Simulation summary

## NiRu2Ir3 in C2/m
DFT (r2SCAN) results
400–700 nm absorption cross section per volume of a sphere in water in the small-particle limit: 6.7 μm²/μm³
700–1350 nm absorption cross section per volume of a sphere in water in the small-particle limit: 1.6 μm²/μm³

## banalsite (Na$_2$BaAl$_4$Si$_4$O$_{16}$) in Iba2
r²SCAN with spin–orbit coupling results
valence-band spin splitting: 0.00 meV
conduction-band spin splitting: 0.00 meV

## Nd2W2O7(TeO3)2 in P-1
DFT (r2SCAN) results
m$_e$* at 5° from [101]: 2.4 m_0
electron effective mass m$_e$* (9° off the b-axis): 6.5 m_0
electron effective mass at 24° from the a axis: 11 m_0

## monoclinic UNa2Te3 in C2/m, #12
r²SCAN+rVV10 results
average Bader volume per Na atom: 10.2 Å³
average Bader volume per U atom: 22.8 Å³
average Bader volume per Te atom: 49.3 Å³

## Rb$_2$SrI$_3$Br in Immm
r²SCAN with spin–orbit coupling results
r2SCAN E$_g$ w/ SOC: 4.03 eV

## AlPS$_4$ in I222
r²SCAN+rVV10 results
average Bader volume per Al atom: 5.2 Å³
average Bader volume per P atom: 10.5 Å³
average Bader volume per S atom: 32.7 Å³

## RbCu$_2$OsCl$_8$ in P$\bar{1}$
r²SCAN+U+rVV10 results
magnitude of the Cu spin magnetic moment with spin-orbit coupling: 0.25 μB
magnitude of the Os spin magnetic moment with spin-orbit coupling: 1.19 μB
net spin moment μ$_S$ from a spin-orbit calculation: 2.89 μB per formula unit

## K$_3$AgCo$_2$F$_9$ in C2/m
r²SCAN+U results
VB1–VB2 splitting in the spin channel of the VBM: 0.00 eV

## ZnGa$_6$Al in C2/m
DFT (r2SCAN) results
real part ε$_1$ of the complex permittivity for 633 nm light: -46
imaginary dielectric function ε$_2$(633 nm): 27

## Ag5AuTe3 in C2/c
DFT (r2SCAN) results
g(E$_F$): 0.039 per eV per atom

## KInNbCl$_6$ in P$\bar{3}$1c
hybrid DFT (HSE06) results
largest sphere-integrated Nb moment magnitude: 0.65 μB

## ordered Ba$_{0.5}$Sr$_{0.5}$Si in Pmc2$_1$
DFT (r2SCAN) results
bare Drude plasma energy: 1.68 eV
minimum principal-axis bare plasma energy ħω_p,min: 1.16 eV
lowest plasmon energy: 11.17 eV
solar absorptance α$_s$ (opaque): 61 %
light transmittance τ$_v$ of a 10 nm layer: 41 %
hyperbolic window width: 0.00 eV

## Zr$_2$Ni$_3$CuIn$_2$ in P3m1
DFT (r2SCAN) results
number of electrons in occupied 5s states per In atom: 1.2
mean energy of the filled indium 5s states measured from the Fermi level: -6.49 eV
number of electrons in occupied 5p states per In atom: 2.6
mean energy of the filled indium 5p states measured from the Fermi level: -2.98 eV

## Mg$_4$Au$_2$In$_5$ in P2/m
DFT (r2SCAN) results
400–700 nm absorption cross section per volume of a sphere in water in the small-particle limit: 8.2 μm²/μm³
700–1350 nm absorption cross section per volume of a sphere in water in the small-particle limit: 1.5 μm²/μm³

## CdZnSe2 in Pmn21
r²SCAN+rVV10 results
zz component of the Cd electric-field-gradient tensor in its principal axis system: -2.16 ×10²¹ V/m²
EFG asymmetry (Cd): 0.00
zz component of the Zn electric-field-gradient tensor in its principal axis system: -0.62 ×10²¹ V/m²
EFG asymmetry (Zn): 0.67
Zn NQCC (absolute value): 1.82 MHz
highest Zn NQR frequency: 0.509 MHz

## Y$_3$AgC in Pnma
DFT (r2SCAN) results
average Bader volume per Y atom: 18.9 Å³
average Bader volume per Ag atom: 38.9 Å³
average Bader volume per C atom: 21.1 Å³